DFT results

Crystal & Case & Functional & Remark & Result \\
\hline
bare (111)-oriented copper surface & I atom (bonded to Hf, and to Cu of the surface; one of 2 alike) of intact adsorbed HfI4, surface concentration Γ = 1.14 nm⁻² & r2SCAN ΔSCF on r2SCAN+rVV10 geometries & its lab check passed, but had no case like this & I 3d5/2 XPS peak position on a Fermi-referenced binding-energy scale calibrated with one measured line 619.67 eV \\
bare α-Al2O3(0001) & I atom (bonded to Hf) of intact adsorbed HfI4, coverage 0.73 per nm² & PBEsol ΔSCF on r2SCAN+rVV10 geometries & its lab check passed, but had no case like this; at best metastable, as a reacted form is lower & I 3d5/2 XPS binding energy referred to the vacuum level of the surface before adsorption and calibrated to a single measured peak 623.95 eV \\
am-SiO2 with a surface concentration of 4.1 Si-CH3 moieties per nm² & I atom (bonded to Si of the surface) of reacted HfI4 (split into HfI3 (on O) and I (on Si)), surface concentration Γ = 0.69 nm⁻² & PBEsol ΔSCF on r2SCAN+rVV10 geometries & its lab check passed, but had no case like this; one small patch, and a learned potential made the glass; other products may be lower & I 3d5/2 XPS binding energy referred to the vacuum level of the surface before adsorption and calibrated to a single measured peak 624.95 eV \\
p(2×2)-O/Ir(111) (0.25 ML, fcc hollow) & I atom (bonded to Hf) of intact adsorbed HfI4, surface concentration Γ = 0.98 nm⁻² & PBEsol ΔSCF on r2SCAN+rVV10 geometries & its lab check passed, but had no case like this; partly dissociated, with a bond stretched by over 18%; at best metastable, as a reacted form is lower; a bond of the surface opens & I 3d5/2 XPS peak position on a Fermi-referenced binding-energy scale calibrated with one measured line 618.79 eV \\